Computed values

Sn₂SeS₃ in P1 / LDA / CBM effective mass: 0.21 m₀
L12 MgAg₃ in Pm3̄m, (111) facet, t_film = 9.4 Å / PBEsol (remark: doubtful) / DOS near E_F (about ±0.2 eV): 0.479 states/eV per atom
SnGe₂SiO₈ in Cmm2, V_{O}⁰ (next to 2 Ge and 1 Sn), 24-site supercell, all Δμ = 0 relative to the elemental phases / MACE-MPA-0 (machine-learned potential) / defect formation energy: 4.54 eV
ilmenite-type LiTaO₃, (112̄0) facet, t_film = 10.5 Å / HSE06@PBE / calculated E_g (direct): 5.980 eV; vs experiment: bulk LiTaO3 (R3c): smallest direct gap 4.9 eV (298 K)